First-principles data

According to PBEsol, MgCu2 (space group Fd-3m, No. 227) (P = 5 GPa) has a density of states N(E) averaged over approximately E_F ± 0.2 eV of 0.408 states/eV per atom and a melting point of 1281 K. Experiment gives MgCu2 (Fd-3m) at ambient pressure a melting point of 800 °C (cooling curves).
According to PBE, CaCdAsBr (space group Pmm2, No. 25) (P = 1 GPa) (remark: without LO-TO splitting) has a highest Γ-point phonon frequency of 239 cm-1.